DFT results

Crystal	Space group	Case	Theory	H–Te bond length at the defect (64-site supercell, single k-point) [Å]	net spin magnetic moment [Bohr magnetons]
zinc-blende CdTe	F-43m	interstitial H, charge +1, C3v symmetry	DFT (r2SCAN)	1.671	0